Calculated properties

a shorted capacitor of polar (Pca21) Hf0.5Zr0.5O2 (001) between W(110) electrodes, 8 cation planes thick, ordered alloy, bcc W strained to fit the film, abrupt single-domain model, polarization counted from cubic fluorite, with 1/2 F added for each outermost cation at its top interface, at the bottom electrode by r2SCAN+rVV10 (remark: this method missed its lab check; includes any change in the interface's bonding) -> change in the electron barrier on polarization switching (pointing away from the electrode minus toward it) -0.42 eV, effective screening length -0.030 Å